Calculated properties

v2-sregTM predicts that AlVSc2N in #123 has a magnetic moment of 0.23 μB/atom.
DFT (PBEsol) predicts that perovskite ScGdO3 (-3% [001] uniaxial strain) has a magnetic moment of 1.40 μB/atom.
HSE06 hybrid DFT gives Sr2FeAuP2 in P-6m2 (remark: not the ground state) a magnetic moment of 0.56 μB/atom.
r2SCAN meta-GGA predicts that ZnV3 in #223 (at the lattice parameters of V3Au) has a magnetic moment of 0.61 μB/atom.
HSE06 hybrid DFT predicts that Mg8Sr3Er in P-4m2 has a magnetic moment of 0.18 μB/atom.
DFT (PBEsol) gives Ni2VZrGe4 in #99 (at the lattice parameters of ZrTiNi2Ge4) a magnetic moment of 0.12 μB/atom.
HSE06 hybrid DFT predicts that Pd2PtFe3 in #65 (remark: doubtful: it relaxed to a cell whose proportions differ from the given one's by over 8%) has a magnetic moment of 1.85 μB/atom.
r2SCAN meta-GGA predicts that FeCuC5N6O in I4mm (+2.4% biaxial strain in the (001) plane) has a magnetic moment of 0.07 μB/atom.